Simulation summary

Q: What does r2SCAN give for Si: the Si(001) surface with 3 Al and 1 O added, structure 0a61dd?
A: The net change in energy since the start is -0.43 eV.